Simulation summary

When a Fm$\bar{3}$m magnesium sulfide (100)/F$\bar{4}$3m boron nitride (100) stack is calculated with r2SCAN+rVV10 with HSE06 band edges, the valence band step from BN to MgS is 0.19 eV and the conduction band step from BN to MgS is -1.77 eV.

We ran r2SCAN+rVV10 with HSE06 band edges on a Fm$\bar{3}$m lead selenide (100)/P6$_3$cm gadolinium indate (10$\bar{1}$0) stack (remark: 4f levels left out) and found that its valence band step from GdInO$_3$ to PbSe is 2.65 eV.

When a Pmmn chromium sulfide bromide (001)/Pna2$_1$ cadmium diphosphide (010) stack is calculated with r2SCAN+rVV10 with HSE06 band edges, the valence band step from CdP$_2$ to CrSBr is -0.90 eV and the conduction band step from CdP$_2$ to CrSBr is -1.28 eV.

We ran r2SCAN+rVV10 with HSE06 band edges on a P$\bar{4}$m2 CdZnTe$_2$ (100) [zincblende (110)]/Fm$\bar{3}$m lanthanum phosphide (100) stack and found that its valence band step from LaP to CdZnTe$_2$ is 0.00 eV and its conduction band step from LaP to CdZnTe$_2$ is 1.45 eV.